Computed values

crystal & symmetry & method & remark & highest zone-center phonon frequency [cm⁻¹] \\
\hline
Pb3MgSe4 & I4/mmm & GFN1-xTB (tight binding) & without LO-TO splitting & 186 \\